First-principles data

Within the study of a defect in HSE06 (with r2SCAN+rVV10's lattice and size correction), F on O's site in Bi2I4O13 in P212121 is found to have a defect's acceptor level by HSE06, above the valence-band top of 2.26 eV, a defect's deepest level by HSE06, from the nearer band edge of 2.22 eV and a dopant donor level below the conduction-band bottom, by HSE06 of 2.22 eV.

A Mn-on-Sn substitution in Be2SnSiP4 in I-4 was studied in the study of a defect in HSE06 (with r2SCAN's lattice and size correction), where its defect's acceptor level by HSE06, above the valence-band top equals 0.50 eV and its defect's deepest level by HSE06, from the nearer band edge equals 0.64 eV.